DFT results

Task: estimate the rev-vdW-DF2//r²SCAN+rVV10 result for the reaction Zr(NH2)2* + 2 F* → ZrF2(NH2)2(g) at the added Zr atom (originally bonded to 6 F) on (100) surface of β-ZrF4 with one ZrF4 unit added (1.54 nm² surface cell) (remark: not checked against measurements; a state may be metastable).
Answer: E_des of the etch product 2.38 eV

Q: What does r²SCAN+rVV10//rev-vdW-DF2 give for the elementary step TaCl5* → TaCl4* + Cl* on the Si-terminated (10-12) surface of TaSi2 at a preadsorbed Si coverage of 11.8 nm⁻² (surface cell area 1.53 nm²) (remark: the same calculation in rev-vdW-DF2 missed its lab check on clean surfaces' barriers; a ligand has nearly left the adsorbed molecule)?
A: The activation energy (Ea) relative to the adsorbed reactant state is 0.02 eV.